| Formula | System | Theory | Remark | IP (average of both sides) [eV] | Electron affinity referenced to the mean vacuum level of the two surfaces [eV] | Calculated energy band gap (counting any surface states) [eV] |
|---|---|---|---|---|---|---|
| unsupported 6-cation-layer Hf₀.₅Zr₀.₅O₂ (100) slab cleaved from the antipolar Pbca phase | indexed using lattice parameters 10.0, 5.2 and 5.1 Å, alternating planes of hafnium and zirconium, uptake of 2 HCl per 27 Å² cell on each face | one-shot HSE06 on r²SCAN+rVV10 orbitals and geometries | not checked against measurements; sensitive to the arrangement of H; the k-mesh can miss a band edge | 8.68 | 3.81 | 4.86 |